formula & case & theory & remark & result \\
\hline
gaseous Fe(CO)3(thf) & name: tricarbonyl(tetrahydrofuran)iron & ωB97M-V//ωB97X-D3(BJ) & not checked against measurements & VIE 6.69 eV \\
gaseous NbF5(NHMe2) & name: (dimethylamine)pentafluoroniobium & B2GP-PLYP-D3(BJ)//ωB97X-D3(BJ) & not checked against measurements & VIE 11.62 eV; adiabatic IP (cation fragments into a weakly bound complex) 9.14 eV; E(neutral) − E(anion) with both at the neutral equilibrium geometry 0.50 eV; adiabatic electron affinity (AEA) 1.31 eV; VDE of the anion 1.92 eV \\
gaseous NbF5(PMe3) & name: pentafluoro(trimethylphosphine)niobium & ωB97M-V//ωB97X-D3(BJ) & not checked against measurements & VIE 10.14 eV; adiabatic IP (cation fragments into a weakly bound complex) 8.62 eV; E(neutral) − E(anion) with both at the neutral equilibrium geometry 0.68 eV; adiabatic electron affinity (AEA) 1.47 eV; VDE of the anion 2.10 eV \\
gaseous Zr(NMe2)2 & name: bis(dimethylamido)zirconium & CCSD(T)//ωB97X-D3(BJ) & not checked against measurements; a ground state's spin is unsure & VIE 5.65 eV; adiabatic ionization energy (AIE) 5.48 eV; E(neutral) − E(anion) with both at the neutral equilibrium geometry 0.33 eV; adiabatic electron affinity (AEA) 0.45 eV \\
gaseous TiCl3(NSi2H6) & name: trichloro(disilylamido)titanium & CCSD(T)//ωB97X-D3(BJ) & not checked against measurements & VIE 10.39 eV; E(neutral) − E(anion) with both at the neutral equilibrium geometry 1.74 eV \\
gaseous RhCp(NH3) & name: ammine(cyclopentadienyl)rhodium & CCSD(T)//ωB97X-D3(BJ) & not checked against measurements & VIE 5.90 eV; adiabatic ionization energy (AIE) 5.67 eV \\
gaseous SbCl3(NHMe2) & name: trichloro(dimethylamine)antimony & B2GP-PLYP-D3(BJ)//ωB97X-D3(BJ) & not checked against measurements & VIE 9.23 eV; adiabatic IP (cation fragments into a weakly bound complex) 8.15 eV; E(neutral) − E(anion) with both at the neutral equilibrium geometry 0.03 eV; adiabatic electron affinity (AEA) 1.56 eV; VDE of the anion 3.33 eV \\
gaseous V(NtBu)H3 & name: (tert-butylimido)trihydridovanadium & ωB97M-V//ωB97X-D3(BJ) & not checked against measurements; unsure, as CCSD(T) disagrees; the double hybrid and the other functionals disagree & VIE 9.98 eV \\